DFT results

the elementary step BH3* + F* ⟶ BH2* + HF* on F-precovered Mo(110) at 10.7 F per nm² (in-plane cell area 1.12 nm²) was studied in optB88-vdW//rev-vdW-DF2 (remark: the same calculation in rev-vdW-DF2 missed its lab check on clean surfaces' barriers; the layer rearranges into a higher form than its reference, and a lower one may exist; an adsorbed state may be short-lived; the layer has a lower arrangement that the search missed), where its reverse activation barrier from the separately adsorbed products equals 0.89 eV.